First-principles data

Crystal & Case & Functional & Remark & Highest-frequency Γ mode without LO–TO splitting [cm-1] \\
\hline
SnSSe & sheet & PET-OMAD-S (machine-learned potential) & without LO-TO splitting & 335 \\